Simulation summary

According to DFT (r2SCAN), a Zr₂B(11-20) slab in R3m, No. 160 (6.3 Å thin film) (remark: doubtful: the cells may differ in a second way, such as a distortion that only some of them made, so their differences needn't come from the stated change) has a γ_surf of 2.10 J/m2.